Calculated properties

| formula | case | theory | remark | ΔE_VBM (doped − undoped, lowest sublevel, maj. spin) [eV] | spectral wt. (lowest VB-edge sublevel, maj. spin) [%] | doping-induced shift of the second-lowest level of the split valence band edge (majority spin) [eV] | majority-spin spectral weight of the second-lowest level of the split valence band edge [%] |
|---|---|---|---|---|---|---|---|
| Mn-doped InP (F-43m, 6.1×10²⁰ cm⁻³, 3.12% of In sites substituted) | neutral dopants in periodic images, cell of undoped host at r2SCAN+rVV10, -43m, no SOC | TASK on r2SCAN geometries | not checked against measurements | -0.537 | 13 | 0.220 | 85 |